DFT results

[r²SCAN] SnBeCu2S4 (I-42m): formation energy from the elements = -0.62 eV atom⁻¹
[r²SCAN] Y2CSe (P63/mmc): formation energy from the elements = -1.40 eV atom⁻¹
[r2SCAN+rVV10] KMgPO4·H2O (Pc): formation energy from the elements = -2.27 eV atom⁻¹
[r²SCAN] VZrSi (P4/nmm): formation energy from the elements = -0.81 eV atom⁻¹
[r²SCAN] RhAgS2 (P21/m): formation energy from the elements = -0.47 eV atom⁻¹
[r²SCAN] InRh3 (Pm-3m): formation energy from the elements = -0.17 eV atom⁻¹
[r²SCAN] TaTiSb (I4/mmm): formation energy from the elements = -0.39 eV atom⁻¹
[r2SCAN+U] CoMgO2 (P21/m): formation energy from the elements = -2.14 eV atom⁻¹
[r²SCAN] V2CP MAX phase: formation energy from the elements = -0.78 eV atom⁻¹
[r²SCAN] GaMnFe2 (Immm): formation energy from the elements = -0.06 eV atom⁻¹
[HSE06] half-Heusler SnPtTi (F-43m): formation energy from the elements = -0.97 eV atom⁻¹
[vdW-DF3-opt2] SiAsS (P-1): formation energy from the elements = -0.31 eV atom⁻¹